Computed values

1. Ga3TeSeS, sheet, +3% biaxial strain in its plane: PBE hole mass (harmonic mean over directions) 2.181 m_e
2. ScBiSe2Te, sheet: r2SCAN calculated band gap 1.79 eV
3. cubic Cu<sub>2</sub>O in Pn-3m, no. 224: LDA Poisson's ratio (Hill average) 0.485, longitudinal speed of sound in a polycrystal 4.845 km/s; vs expt.: Poisson's ratio 0.455 (Cu2O type, Hill average from single-crystal elastic constants, ultrasonic pulse), longitudinal speed of sound 4.5 km/s (single crystal)
4. RbO in F-43m: r2SCAN volume 31.2 Å³/atom
5. tetragonal O<sub>8</sub>Ti<sub>3</sub>Zr in P-4m2, no. 115, -2.4% isotropic strain within the (110) plane: r2SCAN strain normal to the (110) plane 2.698 %
6. WTaTe4 in P-3m1: LDA density of states within about 0.4 eV of the Fermi level 0.438 states/eV per atom
7. hexagonal B<sub>2</sub>C<sub>2</sub>MnRh<sub>3</sub> in P-6m2, no. 187, uniaxial strain ε = +1.2% along [0001]: r2SCAN density of states within about 0.2 eV of the Fermi level 0.269 states/eV per atom
8. orthorhombic Se in Pmma, no. 51, +3% isotropic strain within the (001) plane: PBE+D3(BJ) (remark: doubtful: it relaxed to a cell whose proportions differ from the given one's by over 8%; without LO-TO splitting) highest zone-center phonon frequency 174 cm-1; vs expt.: unstrained Se (trigonal, P3121): highest zone-centre phonon 237 cm⁻¹ (A1 mode, Raman scattering)
9. orthorhombic PdSi<sub>2</sub>Ti in Pmn2<sub>1</sub>, no. 31, uniaxial strain ε = +0.5% along [001]: PBEsol density of states within about 0.2 eV of the Fermi level 0.419 states/eV per atom, energy relative to the unstrained cell 0.198 meV/atom, uniaxial stress, positive in tension 1.039 GPa
10. tetragonal CoRuSi<sub>4</sub> in P4/mmm, no. 123: PET-OMat-S (machine-learned potential) shear modulus (Hill average) 44.91 GPa, Young's modulus (Hill average) 122.9 GPa, elastic constant C11 204.5 GPa, elastic constant C12 103.6 GPa, elastic constant C13 152.1 GPa, elastic constant C33 195.0 GPa
11. tetragonal F<sub>7</sub>GeTl<sub>3</sub> in P4/mbm, no. 127: r2SCAN mean electron effective mass 0.51 m_e
12. Ge4SSe2Te in Pm: rev-vdW-DF2 volume 24.1 Å³/atom
13. YScAlN3 in Imm2: SevenNet-l3i5 (machine-learned potential) formation energy -1.45 eV/atom
14. ZrSnO4 in C2, +1.5% biaxial strain in the (001) plane: r2SCAN energy relative to the unstrained cell 0.148 meV/atom, mean in-plane stress, positive in tension 0.287 GPa
15. rhombohedral CdPbSSe in R3m, no. 160, +2% isotropic strain within the (11-20) plane: PBEsol strain normal to the (11-20) plane -1.922 %
16. tetragonal Nb<sub>2</sub>O<sub>6</sub>PbSn in P4/mmm, no. 123, +0.8% isotropic strain within the (100) plane: MACE-MPA-0 (machine-learned potential) energy relative to the unstrained cell 1.509 meV/atom, mean in-plane stress, positive in tension 2.154 GPa